Computed values

TiMo2TaS8 (P-6m2), neutral S-on-Mo antisite, 36-atom cell, from the pure elements / r²SCAN+rVV10 (remark: doubtful) / formation energy 5.75 eV
Pb₆CdSnS₈ (lead cadmium tin sulfide) (P2/m), neutral vacant S site (Va_S) (next to 2 Cd and 4 Pb), 32-atom cell, from the pure elements / DFT (LDA) / formation energy 2.50 eV
Sn₃Si₃CGe₅ (Cm), neutral vacant Sn site (Va_Sn) (next to 1 C), 36-atom cell, from the pure elements / r²SCAN+D3(BJ)-ATM / formation energy 2.54 eV
K₃Ta₂PbO₉ (potassium tantalum lead oxide) (P3̄m1), neutral antisite Pb on the Ta sublattice (Pb_Ta), 30-atom cell, from the pure elements / DFT-r2SCAN / formation energy 10.58 eV
Mg4Ag3 (R-3), neutral Mg vacancy (next to 6 Ag and 8 Mg), 28-atom cell, Ag-rich / LAK (remark: doubtful: it includes the strain energy of another functional's geometry) / formation energy 0.13 eV
InAl2N3 (Cc), neutral N vacancy (site 1 of 3), 36-atom cell, from the pure elements / r²SCAN+D4 / formation energy 3.98 eV
Zr₂PdAu₃ intermetallic (P4mm), neutral antisite Pd on the Au sublattice (Pd_Au) (next to 5 Au and 5 Zr), 24-atom cell, from the pure elements / DFT-PBEsol / formation energy -0.41 eV
CeCr₄Mn₃O₁₂ (cerium chromium manganese oxide) (Im3̄), neutral vacant Cr site (Va_Cr), 40-atom cell, from the pure elements / DFT-r2SCAN (remark: not the ground state; doubtful: it includes the strain energy of another functional's geometry) / formation energy 5.00 eV
LiBaOH (P4/nmm), neutral vacant H site (Va_H), 32-atom cell, from the pure elements / r²SCAN+D3(BJ) / formation energy 1.41 eV
SrPtAl₆ intermetallic (P4/mmm), neutral vacant Pt site (Va_Pt), 32-atom cell, from the pure elements / DFT-HSE06 (remark: doubtful: it includes the strain energy of another functional's geometry) / formation energy 4.49 eV
PtPbAsO₆ (P312), neutral H at an interstitial site (Hᵢ), 27-atom cell, from the pure elements / optB88-vdW (remark: doubtful: it includes the strain energy of another functional's geometry) / formation energy -1.12 eV
Y₆SbTe₃S₂ (C2/m), neutral Y self-interstitial (Yᵢ), 36-atom cell, from the pure elements / DFT-HSE06 (remark: doubtful: it includes the strain energy of another functional's geometry) / formation energy 4.11 eV
CdZn₂STe₂ (P3m1), neutral vacant Cd site (Va_Cd), 24-atom cell, from the pure elements / PET-OMat-S (machine-learned potential) / formation energy 2.88 eV
Ti₆Bi₂N (titanium bismuth nitride) (P3̄m1), neutral H at an interstitial site (Hᵢ), 27-atom cell, from the pure elements / DFT (LDA) (remark: doubtful: it includes the strain energy of another functional's geometry) / formation energy -1.28 eV
ZrIrAs (P31m), neutral As vacancy (next to 3 Ir and 6 Zr), 27-atom cell, from the pure elements / DFT-r2SCAN / formation energy 2.44 eV
Na₂CuAs (sodium copper arsenide) (Cmcm), neutral vacant Na site (Va_Na), 32-atom cell, from the pure elements / DFT (LDA) (remark: doubtful: it includes the strain energy of another functional's geometry) / formation energy 1.68 eV